HISS gives an O vacancy with 2 added H near the a-HfO$_{2}$/a-SiO$_{2}$ interface (model 2) (d$_{int}$ = 0.3 Å (in a-HfO$_{2}$, from interface #1)) (remark: one site in one model; a metastable level in HSE06; includes a wider rearrangement of the stack; its depth differs with its charge; the same calculation in HSE06 missed its lab check) a thermodynamic transition level ε(+2/+1) relative to the valence band maximum of amorphous HfO$_{2}$ of 5.34 eV.